First-principles data

Task: estimate the detailed balance with unit sticking on RPBE//rev-vdW-DF2 result for Ru(chd)(CO)3 adsorbed on Ru(10-11) (chd: 1,3-cyclohexadiene) (remark: the same calculation in rev-vdW-DF2 missed its lab check on binding energies; some starts fell apart, so it may be short-lived).
Answer: lg(k_des/s⁻¹) at T = 200 °C 2.3, lg(k_des/s⁻¹) at T = 300 °C 5.3 and lg(k_des/s⁻¹) at T = 400 °C 7.5

Task: estimate the detailed balance with unit sticking on r2SCAN+rVV10//rev-vdW-DF2 result for MoO2Br* on Mo(110) (remark: the same calculation in rev-vdW-DF2 missed its lab check on binding energies; some starts fell apart, so it may be short-lived).
Answer: lg(k_des/s⁻¹) at T = 200 °C -45.1, lg(k_des/s⁻¹) at T = 300 °C -34.0 and lg(k_des/s⁻¹) at T = 400 °C -26.2